Calculated properties

crystal & case & method & remark & Arrhenius activation energy of molecular desorption (400 °C) [eV] & log10 of the rate constant of molecular desorption in s⁻¹ (250 °C) & log10 of the rate constant of molecular desorption in s⁻¹ (400 °C) & log10 of the rate constant of molecular desorption in s⁻¹ (550 °C) \\
\hline
amorphous HfO2 with 6.7 OH per nm² & MoO2Cl2 adsorbed on a full inhibitor layer of bis(dimethylamino)dimethylsilane (bound by SiMe2(NMe2)2 + H* → SiC4H12N* + C2H7N; 1.7 per nm²), 1.19 nm² cell & transition-state theory on optB88-vdW//r2SCAN+rVV10 & not checked against measurements; one patch of a glass that a learned potential made; with estimated vibrations & 1.59 & 2.6 & 6.0 & 8.2 \\